Calculated properties

[DFT-PBEsol] P diffusion along the Σ9 (221)[1-10] STGB in fcc Ir (remark: the same calculation in r2SCAN missed its lab check): migration energy of the P–vacancy pair on Ir sites along [1-10] = 1.33 eV, migration energy of the P–vacancy pair on Ir sites along [11-4] = 1.49 eV, Em^[1-10] (P interstitial/interstitialcy) = 0.86 eV, Em^[11-4] (P interstitial/interstitialcy) = 4.23 eV